First-principles data

| Compound | Space group | System | Functional | Remark | Result | experiment |
|---|---|---|---|---|---|---|
| Ag1 B2 Co1 Gd1 | I-4m2 | at a pressure of 8 GPa | GGA-PBEsol | - | a-axis lattice constant 3.651 Å; lattice constant c 8.989 Å; mass per unit volume 9.581 g cm⁻³; average nearest-neighbour interatomic distance 2.158 Å; min. Ag–1NN distance 2.284 Å; first-shell Ag bond distance (max.) 2.284 Å | - |
| Nb2 O8 Ti1 V1 | C2/m | - | GGA-PBE | - | a-axis lattice constant 9.477 Å; lattice parameter b 6.022 Å; lattice constant c 4.742 Å; mass per unit volume 5.064 g cm⁻³; average nearest-neighbour interatomic distance 2.001 Å; β angle of the conventional unit cell 90.90 degrees | - |
| Mo2Te3S | - | sheet | GGA-PBEsol | - | a-axis lattice constant 3.400 Å; lattice parameter b 5.869 Å; average nearest-neighbour interatomic distance 2.548 Å; thickness between the outermost atoms 3.746 Å | - |
| rock-salt SnTe | Fm-3m | - | GGA-PBEsol | - | a-axis lattice constant 6.289 Å; mass per unit volume 6.577 g cm⁻³; average nearest-neighbour interatomic distance 3.145 Å | a = 6.313 Å (fcc, 298 K), density 6.445 g/cm³ (cubic, 298 K) |
| Mn1 S1 | R-3m | (0001) in-plane biaxial strain of -0.8% | GGA-PBEsol | - | a-axis lattice constant 3.544 Å; lattice constant c 8.717 Å; mass per unit volume 4.571 g cm⁻³; average nearest-neighbour interatomic distance 2.509 Å; min. Mn–1NN distance 2.509 Å; first-shell Mn bond distance (max.) 2.509 Å | unstrained Mn1 S1 (Fm-3m): density 4 g/cm³ |
| Al2 Ni1 Ru1 | P4/mmm | (001) in-plane biaxial strain of -1.5% | GGA-PBE | - | a-axis lattice constant 2.957 Å; lattice constant c 5.795 Å; mass per unit volume 7.005 g cm⁻³; average nearest-neighbour interatomic distance 2.542 Å; min. Al–1NN distance 2.539 Å; first-shell Al bond distance (max.) 2.957 Å | - |
| Pt3Pb2TeS | R3m | +1.5% biaxial strain in the (0001) plane | GGA-PBE | doubtful | a-axis lattice constant 6.404 Å; lattice constant c 14.32 Å; min. Te–1NN distance 2.595 Å; first-shell Te bond distance (max.) 2.595 Å | - |
| CdIn2Se4 | I-42m | - | GGA-PBEsol | - | a-axis lattice constant 5.772 Å; lattice constant c 11.77 Å; mass per unit volume 5.573 g cm⁻³; average nearest-neighbour interatomic distance 2.614 Å; min. In–1NN distance 2.608 Å; first-shell In bond distance (max.) 2.608 Å | CdIn2Se4 (P-42m): density 5.54 g/cm³ (direct experimental density, not x-ray) |
| Mo1 Te4 Zr1 | P-6m2 | (0001) in-plane biaxial strain of +4.5% | rev-vdW-DF2 | - | a-axis lattice constant 3.880 Å; lattice constant c 13.63 Å; mass per unit volume 6.519 g cm⁻³; average nearest-neighbour interatomic distance 2.865 Å; min. Mo–1NN distance 2.813 Å; first-shell Mo bond distance (max.) 2.813 Å | - |
| Ge3 Mn2 Rh3 V1 | Ima2 | - | GGA-PBE | - | a-axis lattice constant 7.190 Å; lattice parameter b 11.20 Å; lattice constant c 6.593 Å | - |
| Ta1 W7 | P2/m | -1.5% uniaxial strain parallel to [001] | GGA-PBEsol | - | a-axis lattice constant 2.756 Å; lattice parameter b 8.988 Å; lattice constant c 5.169 Å; mass per unit volume 19.33 g cm⁻³; average nearest-neighbour interatomic distance 2.709 Å; min. Ta–1NN distance 2.711 Å | - |
| Co1 Ni1 O4 Pd2 | C2/m | - | GGA-PBE | - | a-axis lattice constant 12.06 Å; lattice parameter b 2.873 Å; lattice constant c 5.022 Å; mass per unit volume 7.608 g cm⁻³; average nearest-neighbour interatomic distance 1.941 Å; β angle of the conventional unit cell 98.15 degrees | - |
| BaSrTi2O6 | I4mm | - | GGA-PBEsol | - | a-axis lattice constant 5.564 Å; lattice constant c 7.961 Å; mass per unit volume 5.614 g cm⁻³; average nearest-neighbour interatomic distance 2.082 Å; min. Ti–1NN distance 1.866 Å; first-shell Ti bond distance (max.) 2.115 Å | - |
| Nb1 S4 W1 | C2/m | at a pressure of 3 GPa | PBE+D3(BJ) | - | a-axis lattice constant 23.87 Å; lattice parameter b 3.202 Å; lattice constant c 5.557 Å; mass per unit volume 6.514 g cm⁻³; average nearest-neighbour interatomic distance 2.408 Å; average of the 6 shortest interatomic distances from the Nb site 2.440 Å | - |
| Cd6 S3 Se2 Te1 | P4/mmm | at a pressure of 2 GPa | GGA-PBE | - | a-axis lattice constant 3.995 Å; lattice constant c 16.93 Å; mass per unit volume 6.493 g cm⁻³; average nearest-neighbour interatomic distance 2.767 Å; min. S–1NN distance 2.773 Å; first-shell S bond distance (max.) 2.915 Å | - |
| Cr5 Fe7 Y1 | Imm2 | (001) in-plane biaxial strain of +2% | GGA-PBEsol | - | a-axis lattice constant 4.748 Å; lattice parameter b 8.269 Å; lattice constant c 8.057 Å; mass per unit volume 7.767 g cm⁻³; average nearest-neighbour interatomic distance 2.335 Å; min. Cr–1NN distance 2.151 Å | - |